DFT results

compound  symmetry  case  functional  result
TiMo7  P4/mmm, tetragonal  neutral Ti-on-Mo antisite (Ti_{Mo}) (site 4 of 4), supercell of 32 atoms  DFT (LDA)  electronic DOS in a window of about ±0.4 eV centered on the Fermi energy 0.590 states/eV per atom
Mg14InSn  P4/mmm, tetragonal  Cd substitutional on Mg (Cd_{Mg}) (site 2 of 5), 1 out of 28  DFT-HSE06  electronic DOS in a window of about ±0.4 eV centered on the Fermi energy 0.347 states/eV per atom
In2GaPSb2  I-4m2, tetragonal  (100) slab, t_film = 10.9 Å  DFT-PBEsol  ionization energy 4.53 eV
CaYAuGe  F-43m  (110) surface, 5.0 Å film  HSE06+BSE  binding energy of the lowest zero-momentum exciton 0.267 eV; excitation energy of the lowest-lying bright excitonic state 0.580 eV